Computed values

DFT (PBEsol) gives Ag1 As2 Li1 Sr2 (P-4m2) an energy relative to the composition-weighted average of LiSrAs and AgSrAs in their P4/nmm forms of -20.39 meV per atom.